First-principles data

electron-induced loss of a singly charged fluorine cation from gas-phase SiFBr3 leaving neutral SiBr3 and 2 free electrons | PBE0-D3(BJ)//ωB97X-D3(BJ) (remark: not checked against measurements) | thermochemical threshold energy at 0 K: 23.55 eV
gas-phase dissociative ionization e⁻ + BMeI2 → BI2 + CH3⁺ + 2 e⁻ | B2GP-PLYP-D3(BJ)//ωB97X-D3(BJ) (remark: not checked against measurements) | thermochemical threshold energy at 0 K: 14.07 eV
gas-phase dissociative electron attachment e⁻ + AlEt → Al + C2H5⁻ | CCSD(T)//ωB97X-D3(BJ) (remark: not checked against measurements) | thermochemical threshold energy at 0 K: 2.99 eV
gas-phase dissociative ionization e⁻ + GaH3(PMe3) → GaH3⁺ (as loosely held pieces) + PMe3 + 2 e⁻ | r2SCAN-D4//ωB97X-D3(BJ) (remark: not checked against measurements) | thermochemical threshold energy at 0 K: 11.29 eV